Simulation summary

gaseous TiF3(NH3), name: amminetrifluorotitanium / B2GP-PLYP-D3(BJ)//ωB97X-D3(BJ) (remark: not checked against measurements) / vertical ionization energy: 7.80 eV / first adiabatic ionization energy: 7.16 eV / vertical electron affinity: 0.10 eV
Ca + Te system (two neutral atoms in free space), sign convention: + for a positive Te end, state: lowest found / scalar-relativistic r²SCAN / net electric dipole at a pair distance of 1.2 Å: -1.26 D / net electric dipole at a pair distance of 1.3 Å: -1.59 D / net electric dipole at a pair distance of 1.4 Å: -1.59 D / net electric dipole at a pair distance of 1.5 Å: -0.62 D / net electric dipole at a pair distance of 1.6 Å: -1.33 D / net electric dipole at a pair distance of 1.8 Å: -4.12 D
monoclinic HfO2 (P21/c, No. 14), Cd_Hf, total magnetization (μB): 2 for q = +2, 1 for q = +1 / hybrid DFT (HSE06) (remark: the same atoms are lower as another defect; the host also self-traps holes; such energies were too low in their lab check) / vertical hole photoionization energy of the defect in charge state +2: 1.34 eV
regular Hf-O bond near the interface of HfO2/nitrided SiO2 on Si(001), 1.1 Å into the amorphous SiO2 from interface 2, the first interface of SiO2 with HfO2, total charge 0, reaction: Hf-O + H2O → Hf-OH + H-O / r²SCAN + harmonic transition-state theory (remark: one path at one site in one model; no saddle lies above both ends; only H's modes are counted, with one too many at the saddle; no tunnelling; not checked against measurements) / KIE (kH/kD) of the forward reaction at 125 °C: 1.1 / KIE (kH/kD) of the forward reaction at 400 °C: 1.0
gas-phase dissociative ionization e⁻ + GaEt3 → GaEt2⁺ + C2H5 + 2 e⁻ / B2GP-PLYP-D3(BJ)//ωB97X-D3(BJ) (remark: not checked against measurements) / minimum energy thermochemically required for the reaction at 0 K: 8.68 eV
gas-phase dissociation TeCl(NHMe) → TeCl + NHMe / CCSD(T)//ωB97X-D3(BJ) (remark: not checked against measurements) / bond strength (BDE, 0 K): 2.22 eV
amorphous Al2O3 with 7.2 OH/nm², reaction O-H* + GaMe3 → O-GaMe2* + CH4 (GaMe3 = trimethylgallium) at a full inhibitor layer of (dimethylamino)trimethylsilane (bound by SiMe3(NMe2) + H* → SiC3H9* + C2H7N; 2.7 per nm²), less one molecule per cell,, 1.11 nm² supercell / r²SCAN+rVV10 (remark: not checked against measurements; one patch of a glass that a learned potential made; the slab has a lower form) / apparent activation energy relative to the separated reactants: -0.92 eV / reaction barrier from the adsorbed state: 0.37 eV / TS energy on the inhibited surface relative to that on the uninhibited surface, each at its best site: -0.02 eV / adsorbed-product state energy with respect to the isolated reactants: -2.68 eV / ΔE_rxn (separated reactants → separated products): -2.43 eV
isolated Se atom on a suspended pristine bilayer of hexagonal SiO2 / r²SCAN+rVV10 (remark: r2SCAN+rVV10 missed the one such barrier measured) / transition-state energy for permeation relative to the free atom: 0.83 eV
F/NH-terminated β-Si3N4(0001) (6.0 F/nm², 6.0 NH/nm²), etch step (*N)2(*NH)SiF + HF(g) + NH3(g) → (*N)2SiF2···*NH2 + NH3(g) (HF adding across the Si-N back bond (to *NH), with NH3 as the proton's relay), 1.50 nm² surface cell / RPBE//r²SCAN+rVV10 (remark: not checked against measurements) / co-adsorption energy of the two reactant molecules (negative if bound): -0.55 eV / ΔE (separated reactants → separated products): 0.78 eV / energy of the adsorbed products relative to the separated reactants: 0.68 eV / desorption energy of the gas-phase product: 0.10 eV
aqueous conversion of [Hf(HPO4)(H2PO4)(OH)(H2O)3] (pentagonal bipyramidal, singlet, ligand bound by 3 phosphoryl O, protonated at phosphoryl O ×3) to [Hf(HPO4)(H2PO4)(OH)(H2O)4] (pentagonal bipyramidal, singlet, ligand bound by 2 phosphoryl O, protonated at phosphoryl O ×3), balanced by liquid water; ligand, in any protonation state: phosphate / LC-ωPBE-D3(BJ)/SMD//B3LYP-D4 with no outer waters (remark: not checked against measurements) / standard Gibbs free energy change at 25 °C: 29.9 kJ mol⁻¹
reaction Sc(Me-amd)Cp2(g) + Al(N(CH3)2)3(g) → ScAl(s) + 3 CH3NCH2(g) + 6 C2H2(g) + 2 HCN(g) + 4 H2(g), Me-amd: N,N'-dimethylacetamidinate / r²SCAN+rVV10//rev-vdW-DF2 (remark: this method missed its lab check, putting depositions too far uphill) / electronic energy change of the reaction, ΔE: 26.12 eV / Gibbs reaction energy at 200 °C, all gases at 1 bar each: 14.85 eV / Gibbs reaction energy at 300 °C, all gases at 1 bar each: 12.87 eV / Gibbs reaction energy at 400 °C, all gases at 1 bar each: 10.87 eV
monoclinic (P21/c) Hf0.5Zr0.5O2 with Ga on 18.8% of the cation sites and compensating vacancies on 4.69% of the O sites, stress-free, one quasi-random Hf13Zr13Ga6O61 cell / DFT (r2SCAN) (remark: not checked against measurements) / theoretical VBM–CBM gap (counting any defect levels): 4.3 eV